First-principles data

1. MnZr2Si2 (C2/m): MACE-MPA-0 (machine-learned potential) (remark: without LO-TO splitting) ω_max(Γ) 404 1/cm
2. PdAg2Se2 (Cmc21): PBEsol (remark: without LO-TO splitting) ω_max(Γ) 217 1/cm
3. TaRhCu2 (Pmmn): SevenNet-l3i5 (machine-learned potential) (remark: without LO-TO splitting) ω_max(Γ) 234 1/cm
4. Si3Ge2Sn (I-4m2): SevenNet-0 (machine-learned potential) (remark: without LO-TO splitting) ω_max(Γ) 384 1/cm